Calculated properties

## MnCoBi4 (space group P2/m)
PBEsol results
density of states within about 0.4 eV of the Fermi energy: 0.667 states/eV per atom
spin polarization P close to the Fermi level: -9.52 %
largest single-site spin moment (m_max): 3.638 μB

## Ta2Mo2S5Se3 (space group Pm)
r2SCAN+rVV10 results
remark: doubtful
density of states within about 0.4 eV of the Fermi energy: 0.431 states/eV per atom

## C3 N4 Nb2 Ti5 (space group R3m, No. 160)
LDA results
density of states within about 0.4 eV of the Fermi energy: 0.346 states/eV per atom

## Ag3 N1 O4 (space group P-43n, No. 218)
PBE results
remark: doubtful
density of states within about 0.4 eV of the Fermi energy: 0.065 states/eV per atom

## B20 NiSi (space group P213), Bi substituting for Si, 6.25% Bi
rev-vdW-DF2 results
density of states within about 0.4 eV of the Fermi energy: 0.356 states/eV per atom

## ThRu2 (space group I41/amd), under +1% of biaxial strain in the (001) plane
r²SCAN results
density of states within about 0.4 eV of the Fermi energy: 1.049 states/eV per atom

## Al1 Cu1 Pt2 (space group P4/mmm, No. 123), V_Pt×, 32-atom cell
r²SCAN results
density of states within about 0.4 eV of the Fermi energy: 0.234 states/eV per atom

## Al1 C2 W3 (space group P6₃/mmc, No. 194)
WC results
density of states within about 0.4 eV of the Fermi energy: 0.651 states/eV per atom

## C1 Ti1 W1 (space group P3m1, No. 156), Mg_Ti, 1 in 9
PBEsol results
density of states within about 0.4 eV of the Fermi energy: 0.494 states/eV per atom

## AuSn2Sb2 (space group P-1), neutral Au-on-Sb antisite, 30-atom cell
r2SCAN+D3(BJ) results
density of states within about 0.4 eV of the Fermi energy: 0.373 states/eV per atom

## ordered Ta₀.₂₅Nb₀.₇₅As₀.₂₅P₀.₇₅ (space group Cm, No. 8)
r²SCAN results
density of states within about 0.4 eV of the Fermi energy: 0.208 states/eV per atom

## Li2Mg3As2Se (space group P4/mmm), I substituting for Se, 1 in 4
PBEsol results
density of states within about 0.4 eV of the Fermi energy: 0.163 states/eV per atom

## hcp elemental magnesium
PBE results
density of states within about 0.4 eV of the Fermi energy: 0.389 states/eV per atom

## C5 Hf6 (space group C2/m, No. 12)
r2SCAN+rVV10 results
density of states within about 0.4 eV of the Fermi energy: 0.210 states/eV per atom

## Au3 Mg1 Zn2 (space group P-3m1, No. 164)
PBEsol results
density of states within about 0.4 eV of the Fermi energy: 0.236 states/eV per atom
Hill-averaged shear modulus G_H: 31.58 GPa
VRH Young's modulus: 86.94 GPa
ω_max(Γ) of the simulation cell: 271.9 cm⁻¹
polarization-averaged intraband plasma energy: 8.027 eV
ħω_p,ab: 8.431 eV

## ordered Hf₁.₅Zr₁.₅CN (space group P1, No. 1)
LDA results
density of states within about 0.4 eV of the Fermi energy: 0.507 states/eV per atom

## NbW2MoSe8 (space group Pmm2), Cl substituting for Se (site 1 of 4), 1 in 16
r2SCAN+D3(BJ) results
density of states within about 0.4 eV of the Fermi energy: 0.287 states/eV per atom

## NbMoS2Se2 (space group P3m1), neutral S-on-Nb antisite, under -0.8% of biaxial strain in the (0001) plane, 24-atom cell
GFN1-xTB (tight binding) results
density of states within about 0.4 eV of the Fermi energy: 0.309 states/eV per atom

## B8 Sc1 Y3 (space group P6/mmm, No. 191)
r²SCAN results
density of states within about 0.4 eV of the Fermi energy: 0.296 states/eV per atom
mixing enthalpy with respect to P6/mmm ScB₂ and P6/mmm YB₂: 20.08 meV/atom

## hexagonal vanadium diboride
r²SCAN results
density of states within about 0.4 eV of the Fermi energy: 0.362 states/eV per atom

## lautite (CuAsS), V_S×, 24-atom cell
r2SCAN+D3(BJ) results
density of states within about 0.4 eV of the Fermi energy: 0.074 states/eV per atom

## In2GaAl3As6 (space group C2/m)
PBE+D4 results
density of states within about 0.4 eV of the Fermi energy: 0.385 states/eV per atom

## Nb₂CSn MAX phase
r²SCAN results
density of states within about 0.4 eV of the Fermi energy: 0.459 states/eV per atom

## ordered Hf₀.₅Zr₀.₂₅Ti₀.₂₅N (space group Cmmm, No. 65), O_N (next to 4 Hf, 1 Ti and 1 Zr), 25% O
PBE results
density of states within about 0.4 eV of the Fermi energy: 0.386 states/eV per atom

## C1 Ge3 Si3 (space group Cm, No. 8), V_Si× (site 6 of 6), 28-atom cell
PBEsol results
density of states within about 0.4 eV of the Fermi energy: 0.201 states/eV per atom

## Ge2 Pb1 Si1 (space group Pmn2₁, No. 31)
r²SCAN results
density of states within about 0.4 eV of the Fermi energy: 0.084 states/eV per atom

## ZrMoS4 (space group P-6m2), neutral S-on-Mo antisite, 54-atom cell
GFN1-xTB (tight binding) results
density of states within about 0.4 eV of the Fermi energy: 0.282 states/eV per atom

## ordered TaWGe₀.₅Si₃.₅ (space group Cm, No. 8)
PBE results
density of states within about 0.4 eV of the Fermi energy: 0.234 states/eV per atom

## Ta1 W1 (space group Cmmm, No. 65), Hf_Ta, 1 in 16
r²SCAN results
density of states within about 0.4 eV of the Fermi energy: 0.750 states/eV per atom

## Au1 Mn1 (space group Pm-3m, No. 221), V_Mn×, 32-atom cell
r²SCAN results
density of states within about 0.4 eV of the Fermi energy: 0.430 states/eV per atom
spin polarization P close to the Fermi level: -1.35 %
total spin magnetic moment of the cell: 4.23 μB
largest single-site spin moment (m_max): 4.194 μB

## As1 Cd1 P1 Sn1 (space group R3m, No. 160), V_P×, 28-atom cell
PBEsol results
density of states within about 0.4 eV of the Fermi energy: 0.306 states/eV per atom

## zirconium(III) nitride (space group I4/mmm, No. 139), C_N, under -0.75% of biaxial strain in the (001) plane, 25% C
PBE results
density of states within about 0.4 eV of the Fermi energy: 0.281 states/eV per atom